Calculated properties

compound & symmetry & case & method & remark & substitutional energy [eV] \\
\hline
ZnCuP2O7 & C2 & arsenic replacing oxygen (site 1 of 4), site fraction 1/28 & HSE & doubtful: it includes the strain energy of another functional's geometry & 5.97 \\
BaCoSO & P21/m & Na substituting for Ba, 1 in 8 & GGA-PBEsol & doubtful & 2.42 \\
cadmium selenide & Fm-3m & iodine replacing selenium, site fraction 1/16 & HSE & - & 0.27 \\
Fe4MnSc & F-43m & ruthenium replacing iron, site fraction 1/16 & BEEF-vdW & doubtful: it includes the strain energy of another functional's geometry & -0.35 \\
WTaS4 & R3m & arsenic replacing sulfur (site 4 of 4), site fraction 1/16 & rVV10 & - & 2.39 \\
Ga2CuAsSe2 & I-4m2 & tin replacing arsenic, site fraction 1/9 & GGA-PBEsol & - & 1.41 \\
Al4CoRhRu2 & R3m & iron replacing ruthenium (8-fold site), site fraction 1/8 & r²SCAN & doubtful & 0.97 \\
AlAu2Hf & Fm-3m & zinc replacing gold, site fraction 1/16 & HSE & doubtful & 0.95 \\
Pd14ZnAl & P4/mmm & Pt substituting for Pd (site 1 of 5), 1 in 28 & GGA-PBEsol & - & 0.00 \\
In4Zn3AgBa2 & C222 & gallium replacing indium (site 2 of 3), site fraction 1/12 & HSE & - & 0.18 \\
Pb5Mg2S4Se3 & Cm & bismuth replacing selenium (site 2 of 3), site fraction 1/9 & BEEF-vdW & doubtful: it includes the strain energy of another functional's geometry & 2.76 \\
BaAuCu & P-6m2 & Zn substituting for Au, 1 in 8 & SG4 & doubtful: it includes the strain energy of another functional's geometry & 0.87 \\
Co3Ti2Sc & P4/mmm & gold replacing cobalt (13-fold site), site fraction 1/12 & GGA-PBEsol & - & 0.15 \\
Zn5HgSe3Te3 & Cm & bismuth replacing tellurium (site 2 of 3), site fraction 1/9 & r2SCAN+D3(BJ)-ATM & doubtful & 2.15 \\
Ta2CS2 & - & Nb substituting for Ta in a sheet, 1 in 14 & rev-vdW-DF2 & doubtful: it includes the strain energy of another functional's geometry & 0.20 \\
Cu3Au-type Ni3Pt & - & manganese replacing nickel, site fraction 1/24 & SevenNet-0 (machine-learned potential) & - & -0.15 \\